First-principles data

compound	theory	remark	result
I41/amd YSi2(103) on I4/mmm HfH2(101)	r2SCAN+rVV10	-	work of separation 1.84 J/m²; shortest distance across 2.25 Å; contact potential 0.552 eV
MgTe$_2$O$_5$(110) on Zn$_2$SnO$_4$(001) [spinel (100)]	r2SCAN+rVV10	-	work of separation 1.15 J/m²; shortest distance across 1.95 Å
CdCl$_2$(0001) on AlAs(110), lattice match 2	r2SCAN+rVV10	-	work of separation 0.162 J/m²; shortest distance across 3.46 Å; interface dipole -0.0385 eV
Ir$_2$P(110) on AlGaN$_2$(100) [wurtzite (11-20)]	r2SCAN+rVV10	this method failed a lab check: work of separation	work of separation 2.45 J/m²
cubic ZnS(100) on Bi$_2$GeO$_5$(100)	r2SCAN+rVV10	-	work of separation 1.48 J/m²; shortest distance across 1.98 Å; interface dipole 1.76 eV
Er(10-11) on CdF$_2$(111)	r2SCAN+rVV10	this method failed a lab check: work of separation	work of separation 3.73 J/m²
Ir(001) on top of spinel-structured MgGa$_2$O$_4$(001)	r2SCAN+rVV10	this method failed a lab check: a work of adhesion's change between two substrates	work of separation 1.32 J/m²; work of adhesion (at most twice the metal's surface energy) 1.32 J/m²; contact angle 129 degrees
SnO$_2$(100) on RuSi(100), lattice match 2	r2SCAN+rVV10	-	work of separation 1.94 J/m²; shortest distance across 1.63 Å; interface dipole 1.19 eV
Er(0001) on TiSi$_2$(001) [Fddd]	r2SCAN+rVV10	-	work of separation 3.11 J/m²; shortest distance across 2.69 Å; contact potential -0.272 eV
R-3m RbLuS2(10-14) on P4mm BaTiO3(210)	r2SCAN+rVV10	-	work of separation 1.54 J/m²; shortest distance across 2.18 Å; interface dipole -0.106 eV
TaNi$_3$(001) on Ni$_3$Ge(111)	r2SCAN+rVV10	-	work of separation 4.50 J/m²; shortest distance across 2.35 Å; contact potential -0.0896 eV
Zr$_3$AlN(001) on SiC(110) [F-43m]	r2SCAN+rVV10	this method failed a lab check: work of separation	work of separation 3.38 J/m²
MgTe(10-10) on BaMg$_2$Bi$_2$(10-11)	r2SCAN+rVV10	-	work of separation 0.452 J/m²; shortest distance across 2.89 Å; interface dipole 1.13 eV
V(110) on HfO2(001) (baddeleyite structure)	r2SCAN+rVV10	this method failed a lab check: a work of adhesion's change between two substrates	work of separation 2.75 J/m²; work of adhesion (at most twice the metal's surface energy) 2.75 J/m²; contact angle 93.3 degrees
TiAl(110) on CrB$_4$(101)	r2SCAN+rVV10	-	work of separation 4.07 J/m²; shortest distance across 2.25 Å; contact potential -1.10 eV
TiC(100) on Li$_3$Sb(110), lattice match 2	r2SCAN+rVV10	this method failed a lab check: work of separation	work of separation 1.04 J/m²
ZnF$_2$(110) on LaSF(001)	r2SCAN+rVV10	-	work of separation 0.838 J/m²; shortest distance across 2.19 Å; interface dipole 0.565 eV
cubic HfO$_2$(110) on ZnSe(110)	r2SCAN+rVV10	-	work of separation 0.662 J/m²; shortest distance across 1.89 Å; interface dipole -0.899 eV
cubic SrZrO$_3$(110) on tetragonal HfO$_2$(100)	r2SCAN+rVV10	-	work of separation 2.02 J/m²; shortest distance across 2.00 Å; interface dipole 0.0401 eV
TiW(100) [bcc (100)] on ZrN(100)	r2SCAN+rVV10	-	work of separation 4.84 J/m²; shortest distance across 2.09 Å; contact potential 1.58 eV
I-42d CdSnAs2(101) on I41/amd ZrSiO4(100)	r2SCAN+rVV10	-	work of separation 0.551 J/m²; shortest distance across 2.37 Å; interface dipole 0.115 eV
NaInS$_2$(10-14) on KLuS$_2$(10-11)	r2SCAN+rVV10	-	work of separation 0.359 J/m²; shortest distance across 2.59 Å; interface dipole 0.717 eV
ScS(100) on Ti$_2$AlN(0001)	r2SCAN+rVV10	-	work of separation 2.57 J/m²; shortest distance across 2.50 Å; contact potential -2.02 eV
GeSe(100) on CuSbS$_2$(001)	r2SCAN+rVV10	-	work of separation 0.439 J/m²; shortest distance across 2.44 Å; interface dipole -0.185 eV